Simulation summary

| crystal | space group | system | experiment | functional | remark | result |
|---|---|---|---|---|---|---|
| MgSO4 | Cmcm | ε_[010] = +0.8%, uniaxial | - | PBEsol | - | calculated minimum direct band gap 5.663 eV |
| alpha-SnS | Pnma | - | smallest direct gap 1.3 eV (orthorhombic, bulk) | HSE06 | - | calculated minimum direct band gap 1.566 eV |
| ScGaAl2O6 | R3 | R3 order with 50% unlike pairs | - | SevenNet-l3i5 (machine-learned potential) | - | C44 89.74 GPa; ω_max(Γ) of the simulation cell 728.1 cm-1; energy relative to the R3 ordering with 100% unlike pairs 4.247 meV atom⁻¹; Poisson's ratio (Voigt–Reuss–Hill average) 0.292; isotropic aggregate VP 8.602 km/s; isotropic aggregate VS 4.659 km/s |
| InBN2 | Cm | - | - | LDA | - | density of states N(E) averaged over approximately EF ± 0.4 eV 0.072 states/eV per atom |
| TaSbO5 | Pm | - | - | LDA | - | electron effective mass m* 0.49 mₑ |
| Co2PtCu | Cm | - | - | EAM (force field) | - | lowest zone-centre optic mode frequency (negative when imaginary) 98.84 cm-1 |
| PtTe | R-3m | biaxial ε∥ = -1.2%, (10-10) plane | - | LDA | - | density of states N(E) averaged over approximately EF ± 0.2 eV 0.467 states/eV per atom; average band velocity magnitude at EF 8.130 10⁵ m/s |
| CdPbSe2 | P3m1 | - | - | PBEsol | - | formation enthalpy -0.4 eV/atom |
| Nb3V2N5 | C2/m | - | - | PBE | not the ground state | mass per unit volume 7.428 g/cm³; avg. NN distance rNN 2.107 Å; a-axis length 9.664 Å; unit cell dimension b 4.313 Å; c 6.815 Å; cell angle beta (conventional cell) 134.8 deg |
| HfMoN2 | P-6m2 | at 9 GPa | - | MACE-MPA-0 (machine-learned potential) | - | volume 11 Å³ per atom |
| V3ZnO6 | Cmmm | - | - | PBE+U | - | a-axis length 7.351 Å; unit cell dimension b 10.07 Å; c 3.022 Å |
| Al4PSb3 | Pmm2 | -1% biaxial strain in the (001) plane | - | PBEsol | - | volume 27 Å³ per atom |